Calculated properties

Crystal	Space group	Method	Result
Nd₇AsBr₁₂	R3̄, no. 148	r2SCAN+rVV10	electric field gradient (EFG) V_zz at arsenic nuclei 1.02 ×10²¹ V/m²; EFG asymmetry parameter η at the As site 0.00; unsigned quadrupole coupling constant (QCC) of As 7.68 MHz; highest As NQR frequency 3.84 MHz
PdIrLa₂P₂O₂	P4̄m2, no. 115	r²SCAN	interband imaginary permittivity ε″ at 0.5 eV 12; interband imaginary permittivity ε″ at 0.75 eV 14; interband imaginary permittivity ε″ at 1 eV 9.2; interband imaginary permittivity ε″ at 1.25 eV 3.4; interband imaginary permittivity ε″ at 1.5 eV 0.71; interband imaginary permittivity ε″ at 2 eV 1.4
RhInLi₂O₄	P2/m, no. 10	r²SCAN	valence-band separation E_v1 − E_v2 0.52 eV
SnV₃N	Cmcm, no. 63	r²SCAN	size of the spin moment per vanadium atom with spin-orbit interaction included 0.98 μ_B